Simulation summary

Within PET-OMat-S (machine-learned potential), ordered Sc2GeTe0.25Se0.75 (R-3m) is found to have a lowest zone-center optical phonon frequency (negative if imaginary) of 85.54 1/cm.
Within WC, CaSb (P6_3/mmc) ((0001) plane strained biaxially by +3%) (remark: doubtful: the k-mesh, or the interpolation on it, may be too coarse) is found to have a mean atomic volume of 33.1 Å³ per atom.
BeCd2Se2Te (P3m1) was studied in GGA-PBEsol, where its mean atomic volume equals 26.1 Å³ per atom.
Within HSE06 hybrid DFT, Mn3FePt2Ni6 (Pmm2) (remark: doubtful: it includes the strain energy of another functional's geometry) is found to have a ΔE_f of -0.32 eV/atom.
NaH2I (P2_1/m) was studied in PET-MAD-S 1.6+D3(BJ) (machine-learned potential) (remark: doubtful), where its modulus of rigidity (Hill average) equals 6.29 GPa, its Hill-averaged Young's modulus equals 15.65 GPa and its Hill-averaged Poisson ratio equals 0.245.
MgNiPt3S5O3 (Cm) was studied in PET-OMat-S (machine-learned potential), where its bulk modulus B_0 equals 62 GPa.
Sr2LaRuO6 (P-1) was studied in GGA-PBEsol (remark: doubtful: the gap is so narrow that the bands may be crossed or inverted), where its theoretical E_gap equals 0.14 eV.
Within GGA-PBEsol, Ti3Cu4 (I4/mmm) (uniaxial [110] strain of +1.5%) is found to have a theoretical E_gap of 0.00 eV.
Within PET-OMat-S (machine-learned potential), FeCo8 (I4/mmm) (-1% uniaxial strain along [100]) is found to have an energy difference ΔE with respect to the unstrained lattice of 0.826 meV per atom and a σ_uniaxial (tensile > 0) of -2.457 GPa.
Within r2SCAN meta-GGA, Cr3Si-type Mo3Pt (+2% biaxial (001) strain at constant perpendicular cell length) is found to have an average distance from each atom to its closest neighbor of 2.587 Å, a minimum first-shell coordination distance d_min of Mo of 2.495 Å and a maximum distance from Mo to its first-shell neighbors of 3.111 Å.
Ge3S2Te4 (P3m1) was studied in GGA-PBEsol, where its N(E) within ~0.2 eV of E_F equals 0.682 states/eV per atom.
NbPd2 (Immm) (uniaxial [100] strain of +1%) was studied in CHGNet 0.3.0 (machine-learned potential), where its mean atomic volume equals 16.0 Å³ per atom.